Computed values

r2SCAN meta-GGA gives interfacial Fe in the Ru(0001)/β-Si₃N₄(0001) coincidence-lattice supercell (most energetically favourable site, 1 impurity atom per 1.58 nm², cell matching 25:3, misorientation 30°, strain on Si₃N₄ 2.6%/2.6%) (remark: an idealized interface, with no sites tried inside the Si3N4) a nearest Ru neighbour distance from the Fe solute of 2.56 Å, a nearest Si neighbour distance from the Fe solute of 3.02 Å, a nearest N neighbour distance from the Fe solute of 3.04 Å, a Bader charge of the iron solute of 0.58 e, a m_Hirshfeld of the Fe solute of 3.07 μB and a Voronoi volume of the Fe solute of 15.0 Å^3.